First-principles data

Co-doped Σ7 (321)[-111] symmetric tilt grain boundary in fcc Cu, solute replacing Cu at 3.0 Å from the GB plane, coverage of 1 atom per 0.96 nm² by r2SCAN meta-GGA (remark: this method missed its lab check) => segregation energy from a substitutional site in bulk Cu (negative if bound) -0.02 eV
atomic N adsorbed on bare Si0.5Ge0.5(100), with buckled dimers (p(2×2)), coverage 0.82 per nm² by rev-vdW-DF2//r²SCAN+rVV10 (remark: the same calculation in r2SCAN+rVV10 missed its lab check; the gap nearly closes, so it's sensitive to the cell and method; one random arrangement of the alloy; a bond of the surface opens) => adsorption energy (negative if bound) -5.33 eV, adsorption energy (against half a free N2 molecule) -0.18 eV
the reaction W(C6H6)* → W* + C6H6* on Si-terminated tetragonal WSi2(112) by RPBE//rev-vdW-DF2 (remark: only an estimate, as no saddle converged) => activation barrier from the adsorbed reactant 1.85 eV
gaseous AlCl2(NiPr2)⁺, doublet, cation of: dichloro(diisopropylamido)aluminium by ωB97X-D3(BJ) => zero-point energy 5.408 eV
a-SiO2 (4.1 Si-CH3/nm²), C atom (in C4F5; bonded to 2 F and C, and to C of the surface) of reacted hexafluorobutadiene (split into C5H3F5 (with CH3 from the slab, with no bond to the surface) and F (on Si)), adsorbate coverage of 0.69 per nm² by r²SCAN ΔSCF on r²SCAN+rVV10 geometries (remark: its lab check passed, but had no case like this; one small patch, and a learned potential made the glass; other products may be lower) => core-level C 1s binding energy (from the vacuum level of the adsorbate-free surface, calibrated to one measured line) 295.70 eV
added La atom in a-Si3N4, total charge +3, EF halfway between the band edges, sample mean over cells with the metal at each cell's lowest-energy site by r2SCAN meta-GGA (remark: not checked against measurements; a learned potential made the glass; the guest binds to a flaw of the glass in some cells) => solution energy (against bulk La) -0.56 eV, solution energy (against a free La atom) -4.49 eV
monoclinic (P21/c) ZrO2 with Co on 3.12% of the cation sites and compensating vacancies on 1.56% of the O sites, stress-free, one quasi-random Zr31CoO63 cell by DFT (PBEsol) => mean static permittivity (at fixed strain) 20.4, lowest principal static permittivity (at fixed strain) 16.9, middle principal static permittivity (at fixed strain) 21.4, highest principal static permittivity (at fixed strain) 22.9
La3Sn7 (Cmmm), r2SCAN structure, axes a < c < b by r²SCAN+SOC + Boltzmann transport with a constant relaxation time (remark: the same calculation in r2SCAN missed its lab check on Hall coefficients for a constant mean free path) => ordinary weak-field Hall coefficient at 295 K (negative if electron-like) (field along a) 4.03 ×10⁻¹⁰ m³/C, ordinary weak-field Hall coefficient at 295 K (negative if electron-like) (field along b) -4.51 ×10⁻¹⁰ m³/C, ordinary weak-field Hall coefficient at 295 K (negative if electron-like) (field along c) 15.3 ×10⁻¹⁰ m³/C, ordinary weak-field Hall coefficient at 295 K (negative if electron-like) (averaged over directions) 4.95 ×10⁻¹⁰ m³/C
tetragonal (P42/nmc) Hf0.5Zr0.5O2 with Be on 9.38% of the cation sites and compensating vacancies on 4.69% of the O sites, stress-free, one quasi-random Zr15Hf14Be3O61 cell by r2SCAN meta-GGA (remark: the same calculation in r2SCAN+rVV10 missed its lab check; the tetragonal cell is distorted, and is tetragonal only on average) => mean static permittivity (at fixed strain) 32.9, lowest principal static permittivity (at fixed strain) 23.7, middle principal static permittivity (at fixed strain) 32.6, highest principal static permittivity (at fixed strain) 42.3
non-crystalline InGaZnO4, In atom (bonded to 5 O and 1 H; to 6 O without the defect; 1.98 Å from the defect) at an O vacancy holding one H (charge +1; as H on metal; the missing O was bonded to 3 In and 1 Ga; nearest metals In at 2.2 Å, Ga at 2.3 Å, In at 2.3 Å, In at 2.7 Å and Ga at 3.6 Å) by LAK on r²SCAN geometries (remark: such values missed their lab check, which had only other elements; a learned potential made the glass) => quadrupole coupling C_Q of ¹¹⁵In 195 MHz
diamond cubic Si (Fd-3m), interstitial Si, charge +1, spin 1/2, about C3v symmetry, nucleus: Si with 4 Si at 2.35 to 2.37 Å, 4.49 Å from the atom with the most spin, mean of 3 alike by DD-PBE0 on HSE06 geometries (remark: this charge is never the stable one; the isotropic part lacks core polarization) => isotropic ²⁹Si hyperfine coupling a -59.1 MHz, axial ²⁹Si hyperfine coupling b (A∥ = a + 2b) -2.14 MHz
Si3Ge (P-4m2) at a substitutional Ga doping level of 1.5×10²¹/cm³ (12.5% of Ge positions), ordered alloy, neutral dopants in a periodic supercell, undoped r2SCAN lattice parameters, without SOC by HSE06 on r²SCAN geometries (remark: this method missed its lab check) => optical effective mass (undoped host with as many holes in rigid bands) 0.375 m_e, unscreened plasma energy (undoped host with as many holes in rigid bands) 2.36 eV